r²SCAN predicts that tetragonal (P42/nmc) Hf0.75Zr0.25O2 with Sc on 6.25% of the cation sites and compensating vacancies on 1.56% of the O sites (stress-free, one quasi-random Hf23Zr7Sc2O63 cell) (remark: the same calculation in r2SCAN+rVV10 missed its lab check) has a ΔE relative to the polar Pca2_1 phase of 49.7 meV per formula unit. HSE06 on r2SCAN+rVV10 geometries gives P42/nmc tetragonal HfO₂ containing 6.25% calcium and 12.5% tantalum on the metal sites (relaxed lattice parameters and positions (zero stress), one Hf₂₆Ta₄Ca₂O₆₄ SQS, no configurational averaging) (remark: the same calculation in r2SCAN+rVV10 missed its lab check; the tetragonal cell is distorted, and is tetragonal only on average) a ΔE relative to the polar Pca2_1 phase of 33.6 meV per formula unit. HSE06 on r2SCAN+rVV10 geometries gives Ho-substituted Pbca Hf₀.₅Zr₀.₅O₂ (antipolar orthorhombic), Ho/(all cations) = 6.25%, compensating O vacancy site fraction = 1.56% (relaxed lattice parameters and positions (zero stress), one Hf₁₅Zr₁₅Ho₂O₆₃ SQS, no configurational averaging) (remark: not checked against measurements) a ΔE relative to the polar Pca2_1 phase of -6.6 meV per formula unit. PBEsol gives monoclinic (P21/c) HfO2 with Tm on 6.25% of the cation sites and compensating vacancies on 1.56% of the O sites (stress-free, one quasi-random Hf30Tm2O63 cell) (remark: not checked against measurements) a ΔE relative to the polar Pca2_1 phase of -52.1 meV per formula unit. PBEsol gives Hf₀.₂₅Zr₀.₇₅O₂ (Pbcn, SG 60) with titanium at 3.12% of cation sites (relaxed lattice parameters and positions (zero stress), one Zr₂₄Hf₇TiO₆₄ SQS, no configurational averaging) (remark: not checked against measurements) a ΔE relative to the polar Pca2_1 phase of 86.7 meV per formula unit. PBEsol gives P42/nmc tetragonal Hf₀.₅Zr₀.₅O₂ containing 12.5% scandium and 6.25% molybdenum on the metal sites (relaxed lattice parameters and positions (zero stress), one Hf₁₃Zr₁₃Sc₄Mo₂O₆₄ SQS, no configurational averaging) (remark: the same calculation in r2SCAN+rVV10 missed its lab check) a ΔE relative to the polar Pca2_1 phase of 12.4 meV per formula unit. r2SCAN+rVV10 gives Hf₀.₂₅Zr₀.₇₅O₂ with the monoclinic P21/c structure and 6.25% cationic substitution by Si (relaxed lattice parameters and positions (zero stress), one Zr₂₃Hf₇Si₂O₆₄ SQS, no configurational averaging) (remark: not checked against measurements; a more distorted form of the stress-free polar phase is lower) a ΔE relative to the polar Pca2_1 phase of -33.0 meV per formula unit. r²SCAN gives Ba,Nb:HfO₂, orthorhombic Pbcn, 6.25% Ba + 12.5% Nb on cation sites (relaxed lattice parameters and positions (zero stress), one Hf₂₆Nb₄Ba₂O₆₄ SQS, no configurational averaging) (remark: not checked against measurements) a ΔE relative to the polar Pca2_1 phase of -44.1 meV per formula unit. r2SCAN+rVV10 predicts that Ca-substituted Pbca Hf₀.₂₅Zr₀.₇₅O₂ (antipolar orthorhombic), Ca/(all cations) = 6.25%, compensating O vacancy site fraction = 3.12% (relaxed lattice parameters and positions (zero stress), one Zr₂₃Hf₇Ca₂O₆₂ SQS, no configurational averaging) (remark: not checked against measurements) has a ΔE relative to the polar Pca2_1 phase of -16.6 meV per formula unit. HSE06 on r2SCAN+rVV10 geometries predicts that tetragonal (P42/nmc) ZrO2 with Al on 3.12% of the cation sites and Cl on 1.56% of the anion sites (stress-free, one quasi-random Zr31AlO63Cl cell) (remark: the same calculation in r2SCAN+rVV10 missed its lab check) has a ΔE relative to the polar Pca2_1 phase of 24.4 meV per formula unit. r²SCAN predicts that Hf₀.₅Zr₀.₅O₂ with the monoclinic P21/c structure, Cr acceptors on 18.8% of the cation sublattice, O-site vacancies (4.69%) providing charge compensation (relaxed lattice parameters and positions (zero stress), one Hf₁₃Zr₁₃Cr₆O₆₁ SQS, no configurational averaging) (remark: not checked against measurements) has a ΔE relative to the polar Pca2_1 phase of -35.9 meV per formula unit. HSE06 on r2SCAN+rVV10 geometries gives tetragonal (P42/nmc) ZrO2 with Mg on 3.12% of the cation sites and Ta on 6.25% of the cation sites (stress-free, one quasi-random Zr29Ta2MgO64 cell) (remark: the same calculation in r2SCAN+rVV10 missed its lab check) a ΔE relative to the polar Pca2_1 phase of 30.5 meV per formula unit.